Simulation summary

Q: What does r2SCAN give for MgCd3Te4 in Pm-3m?
A: The mean atomic volume is 28 A^3/atom.